Calculated properties

According to HISS + transition-state theory with r2SCAN prefactors, an O vacancy in amorphous In-Ga-Zn oxide (In:Ga:Zn = 3:2:1) (174-atom sample no. 8) (remark: a learned potential made the glass; not checked against measurements) has a log10 D (cm²/s) at 100 °C, E<sub>F</sub> at the CBM, with trapping in charge state 0 of -28.6, a log10 D (cm²/s) at 200 °C, E<sub>F</sub> at the CBM, with trapping in charge state 0 of -22.7, a log10 D (cm²/s) at 300 °C, E<sub>F</sub> at the CBM, with trapping in charge state 0 of -18.8 and a log10 D (cm²/s) at 400 °C, E<sub>F</sub> at the CBM, with trapping in charge state 0 of -16.1. At the DFT-LDA level, wurtzite AlN alloyed with Ca and Ti at 8.33% and 8.33% of the cation sites, respectively (film orientation (0001), +3% biaxial strain, single quasi-random Al<sub>40</sub>Ca<sub>4</sub>Ti<sub>4</sub>N<sub>48</sub> supercell, mono-domain) (remark: the same calculation in r2SCAN+rVV10 missed its lab check) shows a d<sub>33</sub>,eff of a clamped film along the film normal of 14.11 pm/V. At the rev-vdW-DF2 level, the band of the bend of OH bonded to Si (the lower in wavenumber of 2 such; one mode per cell) at the reacting site after the step O-HfCl3* + NH3 → O-HfCl2(NH2)* + HCl (earlier: HfCl4 binds at O-H and loses Cl as HCl) on OH-terminated α-cristobalite SiO<sub>2</sub>(101) with 4.9 single Si-OH groups per nm² (in-plane cell area of 1.6 nm²) (remark: such values missed their lab check in r2SCAN+rVV10; the product may have lower forms; less sure, as it couples to atoms that were held) shows an ω<sub>harm</sub> of 854 cm^-1. According to ωB97X-D3(BJ), gaseous AlFBr2⁻ (doublet, anion of: dibromofluoroaluminium) has an ω_1 (harmonic, 6 modes in ascending order) of 84 cm^-1, an ω_2 (harmonic, 6 modes in ascending order) of 154 cm^-1, an ω_3 (harmonic, 6 modes in ascending order) of 191 cm^-1, an ω_4 (harmonic, 6 modes in ascending order) of 325 cm^-1, an ω_5 (harmonic, 6 modes in ascending order) of 370 cm^-1 and an ω_6 (harmonic, 6 modes in ascending order) of 733 cm^-1. At the DFT (PBEsol) level, the [1-10] step on the (110) surface of cubic NiAl [Pm-3m] (1 ML step without reconstruction, from vicinal (3 3 -1) (w<sub>terrace</sub> = 8.6 Å), 2nd most stable step-edge termination at mid-range μ in PBEsol, CN_min = 7 (Ni), ΔN_Al = −0.5 per period referenced to bulk and terraces) (remark: the same calculation in r2SCAN+rVV10 missed its lab check) shows an E<sub>step</sub> per period (μ halfway between the pure-element limits) of 905 meV, a step energy per unit length at chemical potentials midway between the pure-element limits of 223.5 meV/Å, a step energy per repeat unit under Ni-rich conditions (Δμ_Ni = 0 relative to elemental Ni) of 565 meV and a step energy per repeat unit under Al-rich conditions (Δμ_Al = 0 relative to elemental Al) of 1245 meV. At the r2SCAN meta-GGA level, orthorhombic ZrMoSi [Pnma] (r2SCAN cell and atomic positions, with c > a > b) shows a resistivity–mean free path product for transport along a, constant-λ approximation of 17.8 ×10⁻¹⁶ Ω m², a ρ₀λ product along b (constant mean free path approximation) of 27.6 ×10⁻¹⁶ Ω m², a ρλ along the c axis at constant λ of 21.3 ×10⁻¹⁶ Ω m² and a resistivity-mean free path product ρλ in the constant-λ approximation (from the orientationally averaged conductivity) of 21.5 ×10⁻¹⁶ Ω m². According to optB88-vdW//rev-vdW-DF2, adsorbed CO on the N/Ti-terminated (100) surface of TiN (in-plane cell area 1.07 nm²) (remark: not checked against measurements; at best metastable in rev-vdW-DF2; a forced packing, past saturation) has a mean energy of adsorption per adsorbed species at 15.8 nm⁻² (more negative = stronger binding, zero = unbound) of -0.07 eV. According to PBEsol on rescaled r2SCAN geometries, an interstitial O atom (O<sub>i</sub>) in cubic Ag [Fm-3m] (p(H<sub>2</sub>O) = p(H<sub>2</sub>) = 1 bar, assuming no compound formation) (remark: the same calculation in r2SCAN missed its lab check on heats of solution) has a log₁₀ solubility of O (O/host atomic ratio) at 100 °C of -38.6, a log₁₀ solubility of O (O/host atomic ratio) at 400 °C of -22.2 and a log₁₀ solubility of O (O/host atomic ratio) at 800 °C of -14.4. At the RPBE level, GaAs [F-43m] (in tension along [221], other stresses relaxed) shows a true stress at 1% elongation of 1.03 GPa, a true stress at 2.5% elongation of 2.51 GPa, a true stress at 5% elongation of 4.73 GPa, a true stress at 7.5% elongation of 6.55 GPa, a true stress at 10% elongation of 8.02 GPa and a true stress at 12.5% elongation of 9.08 GPa. At the transition-state theory with Eckart tunneling on PBE0-D3(BJ)//ωB97X-D3(BJ) level, the gas-phase ligand exchange SiH3N(CH3)2 + SiH2Cl2 → SiH3Cl + SiH2ClN(CH3)2 (remark: not checked against measurements) shows a log₁₀ of the rate coefficient in cm³ molecule⁻¹ s⁻¹ at 100 °C in the high-pressure limit of -20.9, a log₁₀ of the rate coefficient in cm³ molecule⁻¹ s⁻¹ at 200 °C in the high-pressure limit of -19.8, a log₁₀ of the rate coefficient in cm³ molecule⁻¹ s⁻¹ at 300 °C in the high-pressure limit of -19.1 and a log₁₀ of the rate coefficient in cm³ molecule⁻¹ s⁻¹ at 400 °C in the high-pressure limit of -18.6. At the HSE06 on r2SCAN+rVV10 geometries level, wurtzite GaN with Y on 16.7% of the cation sites ((0001) film at +1% biaxial strain, one quasi-random Ga40Y8N48 cell, lowest unconstrained path found for polarization reversal in 48 formula units) (remark: not checked against measurements) shows an energy barrier to polarisation reversal, ΔE<sub>b</sub> of 80.9 meV per formula unit. At the r2SCAN meta-GGA level, wurtzite Al<sub>0.67</sub>Sc<sub>0.33</sub>N alloyed with Ga at 8.33% of the cation sites (film orientation (0001), -2% biaxial strain, single quasi-random Al<sub>28</sub>Sc<sub>16</sub>Ga<sub>4</sub>N<sub>48</sub> supercell, mono-domain) (remark: not checked against measurements) shows an e33 of 1.65 C/m², an e31 of -0.74 C/m², an e15 of -0.39 C/m² and an effective e<sub>31</sub> of a clamped film of -1.56 C/m².